| Formula | Symmetry | Theory | Remark | Result |
|---|---|---|---|---|
| YScAu2Ge2 | P3m1 | HSE06 | - | calculated energy gap 0.00 eV |
| MgNi2IrO6 | R3 | r2SCAN+rVV10 | doubtful | maximum local spin moment 1.372 Bohr magnetons |